According to r2SCAN+rVV10, Al2HfS5 (I-4m2) has a net moment of 0.0 μB/atom.
According to r2SCAN, CuMgMo₂N₂ (P6₃/mmc) (remark: the magnetic order is undecided) has a net moment of 0.0 μB/atom.